First-principles data

* Nb4CN3 (space group P-6m2): r2SCAN+D3(BJ)-ATM density of states N(E) averaged over approximately EF ± 0.4 eV 0.396 states/eV per atom
* HfTiTaN3 (space group P-3m1), -1.5% biaxial strain in the (0001) plane: r2SCAN meta-GGA density of states N(E) averaged over approximately EF ± 0.4 eV 0.352 states/eV per atom
* Cu3Ti4O12 (space group Im-3), on the lattice of Cu3Sn4O12: r2SCAN meta-GGA density of states N(E) averaged over approximately EF ± 0.4 eV 0.331 states/eV per atom
* Hf2ZrC3 (space group Cmcm), -2.4% biaxial strain in the (001) plane: DFT (PBE) density of states N(E) averaged over approximately EF ± 0.4 eV 0.139 states/eV per atom, strain energy 28.67 meV per atom, half-trace of the in-plane stress tensor (compression negative) -15.57 GPa
* HfTi5N6 (space group P-1), +2.4% biaxial strain in the (100) plane: r2SCAN+SOC density of states N(E) averaged over approximately EF ± 0.4 eV 0.402 states/eV per atom
* ZrWO2 (space group P-6): WC density of states N(E) averaged over approximately EF ± 0.4 eV 0.586 states/eV per atom
* Ge2C (space group P3m1), at 4 GPa: GFN1-xTB (tight binding) density of states N(E) averaged over approximately EF ± 0.4 eV 0.133 states/eV per atom
* black arsenic: PBE+D3(BJ) density of states N(E) averaged over approximately EF ± 0.4 eV 0.117 states/eV per atom
* NbReB4 (space group P-6m2): r2SCAN+rVV10 density of states N(E) averaged over approximately EF ± 0.4 eV 0.273 states/eV per atom
* tantalum disulfide (space group Pa-3): PBE+D3(BJ) density of states N(E) averaged over approximately EF ± 0.4 eV 0.840 states/eV per atom, energy difference ΔE with respect to the trigonal prismatic 2H phase 424.9 meV per atom
* Co3PtSi8 (space group Pmmm): DFT-LDA density of states N(E) averaged over approximately EF ± 0.4 eV 0.293 states/eV per atom
* MoNb7N8 (space group P2/m): DFT (PBEsol) density of states N(E) averaged over approximately EF ± 0.4 eV 0.490 states/eV per atom
* TiZrSe4 (space group P-3m1): revPBE density of states N(E) averaged over approximately EF ± 0.4 eV 0.257 states/eV per atom
* NiAgIn2 (space group C2/m): DFT (PBEsol) density of states N(E) averaged over approximately EF ± 0.4 eV 0.400 states/eV per atom
* TaVN2 (space group P-6): optB88-vdW density of states N(E) averaged over approximately EF ± 0.4 eV 0.227 states/eV per atom
* La2Ru3Pt3B4 (space group P6/mmm): optB88-vdW density of states N(E) averaged over approximately EF ± 0.4 eV 0.484 states/eV per atom